crystal; system; method; remark; Fermi energy relative to the Si VBM at which charge states 0 and -1 are equally stable [eV]
a Si vacancy near the interface of SiO2 on Si(110); 2.9 Å into the Si from interface 1, at a site bonded to 4 Si; HISS; "one site in one model; the same calculation in HSE06 missed its lab check"; 0.94